Calculated properties

Q: What does B3LYP-D4/C-PCM give for the first intermediate (IM1) of the aqueous HfF₃-OHf(OH)₃ + H₃PO₄ reaction (Hf–O cleavage, HfO₂ cluster model) (3 further explicit waters, etchant at 1 mol/L, a path on which the metal first binds the new group; at this point: with the bond whole and a new group other than water on the metal)?
A: The Hf-O distance (bond to the leaving group) is 2.020 Å.

Q: What does ωB97X-D3(BJ) give for the gas-phase formation of Hf(OOH)F₃ and HF from HfF₄ and H₂O₂ by protonolysis?
A: The Hf-O distance (new bond in the first product) is 2.02 Å, the Hf-O Mayer bond order (new bond in the first product) is 1.17, the Hirshfeld charge on the Hf in the first product is 0.95 e, the H-F distance (new bond in the second product) is 0.93 Å and the H-F Mayer bond order (new bond in the second product) is 0.97.